First-principles data

| Formula | System | Theory | Remark | Shortest W-Si distance [Å] | Shortest W-Co distance [Å] | Bader charge of the W solute [e] | Expansion normal to the boundary, relative to the clean one [Å] |
|---|---|---|---|---|---|---|---|
| substitutional W on the Si sublattice at the Σ9 (221)[1-10] symmetric tilt boundary in fluorite CoSi2 | 2.36 solute atoms per nm² | DFT-r2SCAN | the solute changed the boundary's structure | 2.54 | 2.58 | 0.51 | -0.13 |